{"compound": "Ba2ZnAl7", "space_group": "P-4m2", "method": "optPBE-vdW", "density of states N(E) averaged over approximately EF ± 0.4 eV [states/eV per atom]": 0.311}
{"compound": "MgZn6O7", "space_group": "R3", "method": "r2SCAN", "unit-cell parameter a [Å]": 8.518, "length of lattice vector c [Å]": 7.886}
{"compound": "CdZn3S2Te2", "space_group": "P3m1", "method": "Stillinger-Weber (force field)", "Hill shear modulus [GPa]": 34.24, "Young's modulus (Voigt–Reuss–Hill average) [GPa]": 89.69, "C11 [GPa]": 140.7, "C12 [GPa]": 64.28, "C13 [GPa]": 47.07, "C33 [GPa]": 115.4}
{"compound": "BaPbFeNbO6", "space_group": "F-43m", "method": "SCAN0", "maximum site-projected spin moment [μB]": 4.312}
{"compound": "Pd5Au", "space_group": "C2/m", "system": "(100) face, film 4.5 angstroms in thickness", "method": "MVS", "calculated VBM–CBM gap [eV]": 0.0}
{"compound": "Pb5STe3Se", "space_group": "Imm2", "method": "PBEsol", "atomic volume [Å^3/atom]": 31}
{"compound": "Fe5Si", "space_group": "Cmmm", "system": "(010) face, film 11.8 angstroms in thickness", "method": "HSEsol", "remark": "doubtful", "electron work function [eV]": 5.0}
{"compound": "CuZnBi", "space_group": "F-43m", "system": "(110) face, film 4.4 angstroms in thickness", "method": "HSE06", "electron work function [eV]": 3.2}
{"compound": "CrIrPt2", "space_group": "P4/mmm", "system": "neutral iridium vacancy (V_Ir), 32 atoms per supercell", "method": "r2SCAN", "density of states N(E) averaged over approximately EF ± 0.4 eV [states/eV per atom]": 0.948, "spin polarization ratio near the Fermi energy [%]": 46.84, "total spin moment ms of the cell [μB]": 19.6, "maximum site-projected spin moment [μB]": 2.990}
{"compound": "SrNiGe2", "space_group": "R-3m", "system": "(11-20) surface, 4.0 Å film", "method": "HSE06", "electron work function [eV]": 3.2}
{"compound": "Pt7PdGe2Si6", "space_group": "Pm", "system": "neutral platinum vacancy (V_Pt) (site 3 of 7), 32 atoms per supercell", "method": "r2SCAN", "mean outward displacement of first-shell atoms from the defect site [Å]": -0.103, "greatest distance moved by any host atom [Å]": 0.541}
{"compound": "Pd6SnSb2", "space_group": "P-62m", "method": "HSE06", "remark": "doubtful", "density of states N(E) averaged over approximately EF ± 0.4 eV [states/eV per atom]": 0.324}
{"compound": "Sr2Mg2SiGe", "space_group": "P4mm", "method": "HISS", "density of states N(E) averaged over approximately EF ± 0.4 eV [states/eV per atom]": 0.040}
{"compound": "YScMn2CSi2", "space_group": "Cm", "method": "optB88-vdW", "density of states N(E) averaged over approximately EF ± 0.2 eV [states/eV per atom]": 0.627, "spin polarization ratio near the Fermi energy [%]": 22.64, "maximum site-projected spin moment [μB]": 0.990}
{"compound": "ScBiS3", "space_group": "P2_1/m", "method": "HSE06", "calculated direct gap Eg,dir [eV]": 2.068}
{"compound": "Ta3Mo5", "space_group": "I4mm", "system": "(100) face, film 11.2 angstroms in thickness", "method": "PBEsol", "density of states N(E) averaged over approximately EF ± 0.2 eV [states/eV per atom]": 0.703}
{"compound": "SrNi3Si2", "space_group": "P63/mmc", "system": "neutral Ni vacancy (7-fold site), 36-atom cell, from the pure elements", "method": "PBEsol", "defect formation energy [eV]": 1.4}
{"compound": "Mg4Rh3Ni", "space_group": "R-3m", "system": "neutral rhodium vacancy (V_Rh) (8-fold site), 32-atom supercell, elemental reference states", "method": "r2SCAN+rVV10", "defect formation energy [eV]": 1.2}
{"compound": "La6Al7", "space_group": "R-3m", "system": "(10-11) surface, 14.9 Å film", "method": "HSE06", "electron work function [eV]": 2.9}
{"compound": "CaHgBr2", "space_group": "R-3m", "method": "HSE06", "calculated direct gap Eg,dir [eV]": 4.055, "harmonic average of the effective mass of holes over crystal directions [m0]": 1.418}
{"compound": "YPd2Zn5", "space_group": "C2/m", "method": "PBEsol", "unit-cell parameter a [Å]": 10.46, "b-axis length [Å]": 7.377, "length of lattice vector c [Å]": 3.671, "ρ_calc [g/cm³]": 7.871, "mean nearest-neighbour distance [Å]": 2.561, "mean bond length at the Pd site for 7-fold coordination [Å]": 2.558}
{"compound": "1T-titanium ditelluride", "system": "scandium-on-titanium substitution (Sc_Ti), 1 in every 9 substituted", "method": "r2SCAN+SOC", "remark": "doubtful: it includes the strain energy of another functional's geometry", "substitution energy [eV]": -1.0}
{"compound": "Co2FeSi", "space_group": "Fm-3m", "system": "Ni substituting for Si, 1 in 8", "method": "HSE06", "substitution energy [eV]": 1.5}
{"compound": "CrIrNi", "system": "(010) film, about 8 Å thick (on the ordered crystal's own axes), with Mn for the outermost Cr", "method": "MS1", "remark": "doubtful", "density of states N(E) averaged over approximately EF ± 0.2 eV [states/eV per atom]": 0.813, "spin polarization ratio near the Fermi energy [%]": -3.16, "maximum site-projected spin moment [μB]": 3.426}